Simulation summary

compound	symmetry	case	functional	remark	result	experiment
SrLa₂O₂F₄	I4/mmm	-	GGA-PBEsol	without LO-TO splitting	ω_max(Γ) 551 1/cm	-
SnSi3	R3m	+0.8% biaxial strain in the (0001) plane	r²SCAN	-	cell length a 4.076 Å; c 19.84 Å; density 3.542 g/cc; mean nearest-neighbour (NN) spacing 2.422 Å; min. Si–1NN distance 2.345 Å; maximum first-shell Si–neighbour separation r_max 2.604 Å	-
Cu₃AuF₈	C2/m	-	HSE06+D3(BJ)	not the ground state	E_form -1.46 eV atom⁻¹	-
Na₂Li₂ZrO₄	C2/m	-	r²SCAN	-	E_form -2.50 eV atom⁻¹	-
Hf2ZrTaSe2Te6	P1	-	rVV10	-	B_0 31 GPa	-
BaMgAl3	F222	-	vdW-DF3-opt2	-	D(E) averaged from about 0.4 eV below to about 0.4 eV above E_F 0.379 states/eV per atom	-
Mg₂PbSiAs₄	I4̄	-	SevenNet-l3i5 (machine-learned potential)	-	B_0 50 GPa	-
Rb₂PtTe₂	Immm	-	r²SCAN	-	static dielectric constant ε_0 9.3	-
corundum-type V2O3	R-3c	-	r²SCAN	-	cell length a 4.973 Å; c 14.01 Å; density 4.976 g/cc; mean nearest-neighbour (NN) spacing 1.970 Å; min. V–1NN distance 1.970 Å; maximum first-shell V–neighbour separation r_max 2.065 Å	a = 4.952, c = 14.003 Å (corundum, single crystal, metallic phase), density = 4.87 g/cm³ (293 K)
Sc₃ZnO	Pm3̄m	-	MS0	-	E_form -1.46 eV atom⁻¹	-
CdPbSb2	I-42d	-	HSE	doubtful: it includes the strain energy of another functional's geometry	E_form 0.01 eV atom⁻¹	-
Sn₃Pb₆Si	R3m	-	r²SCAN	-	E_form 0.21 eV atom⁻¹	-
MgTi₂Pd₃	P4/mmm	-	GGA-PBEsol	-	B_0 141 GPa	-
L12 Mn₃Ge	Pm3̄m	under biaxial strain of -2% in the (001) plane	LAK	-	magnetization M 2.90 μB/atom	unstrained Mn3Ge (D0_22, I4/mmm): saturation moment per atom = 0.23 μB (298 K, composition Mn3.4Ge)
La2AlSi	Pmc21	-	r²SCAN+SOC	-	D(E) averaged from about 0.2 eV below to about 0.2 eV above E_F 0.915 states/eV per atom	-
NbWTi2C4	R3m	-	GGA-PBEsol	-	D(E) averaged from about 0.2 eV below to about 0.2 eV above E_F 0.351 states/eV per atom; shear modulus (VRH average) 206.1 GPa; E_VRH 505.7 GPa; C11 576.6 GPa; C12 155.7 GPa; C13 195.2 GPa	-